First-principles data

According to WC, O6PbRuTi2 (Fm-3m) (pressure: 8 GPa) has a magnetic moment of 0.40 μB per atom.
According to r2SCAN meta-GGA, FeSe2Tl2 (Ibam) (in the unit cell of K2FeSe2) has a magnetic moment of 0.80 μB per atom.
According to HSEsol, Nb2PtV (P42/mmc) (spins antiparallel between neighbouring (001) planes) has a magnetic moment of 0.00 μB per atom.
According to r2SCAN meta-GGA, NiO6Sr2Ta (Fm-3m) (ferromagnetic) has a magnetic moment of 0.10 μB per atom.
According to PBEsol+U, Li2MnS4Sn (Pc) has a magnetic moment of 0.62 μB per atom.
According to GGA-PBEsol, Ca2GaIrO6 (C2/m) has a magnetic moment of 0.16 μB per atom.
According to EV93, MnSe5Ta (P21/m) (remark: not the ground state) has a magnetic moment of 0.53 μB per atom.
According to GGA-PBEsol, MnTe (I4/m) (on the lattice of NiTe) has a magnetic moment of 1.21 μB per atom.
At the DFT-LDA level, MgNiPt2 (P4/mmm) (ferromagnetic) shows a magnetic moment of 0.00 μB per atom.
According to vdW-DF-C09, AgF4Ni (C2/m) (in the unit cell of PdAgF4) has a magnetic moment of 0.16 μB per atom.
At the AM05 level, Co3Pd (Pmmn) shows a magnetic moment of 1.39 μB per atom.
At the GGA-PBEsol level, WMoIr2Co4 (Amm2) (+1% biaxial strain in the (001) plane) shows a magnetic moment of 0.19 μB per atom.
At the HSE06 hybrid DFT level, Co4N (Pm-3m) (-2% uniaxial strain along [001]) shows a magnetic moment of 1.38 μB per atom.
At the DFT-LDA level, VFeCoPt (Pmmm) (remark: doubtful) shows a magnetic moment of 0.37 μB per atom.
At the r2SCAN meta-GGA level, B2GaMn5 (I4/mcm) (in the unit cell of Mn5B2Si) shows a magnetic moment of 1.09 μB per atom.
At the r2SCAN meta-GGA level, Al2CrGe (I4/mmm) (+1.8% shear deformation between [100] and [001]) shows a magnetic moment of 0.00 μB per atom.